transition-state theory on ωB97M-V//r²SCAN+rVV10 (no better than guessing on published processes) run on Si(100)-(2×1) surface with two H per dimer (one on each atom) versus an amorphous SiO2 surface with 4.1 OH sites per nm², initial uptake of tetraisopropoxohafnium with no inhibitor, gas-phase precursor at a pressure of 10 Pa (remark: r2SCAN+rVV10 missed its lab check on sticking probabilities; first steps on ideal surfaces, not a film's selectivity; one patch of a glass that a learned potential made; the limits are for a further step that takes 1 s or no time; the slab has a lower form; this approach missed its lab check on selectivity) finished: lower bound on log10 of the ratio of the uptake rate on H-terminated Si to that on SiO2 at 150 °C = -12.4, lower bound on log10 of the ratio of the uptake rate on H-terminated Si to that on SiO2 at 250 °C = -11.3, lower bound on log10 of the ratio of the uptake rate on H-terminated Si to that on SiO2 at 350 °C = -10.5, upper bound of log₁₀ of the uptake rate on hydrogen-terminated silicon relative to SiO2 at 150 °C = -9.5, upper bound of log₁₀ of the uptake rate on hydrogen-terminated silicon relative to SiO2 at 250 °C = -9.1, upper bound of log₁₀ of the uptake rate on hydrogen-terminated silicon relative to SiO2 at 350 °C = -8.8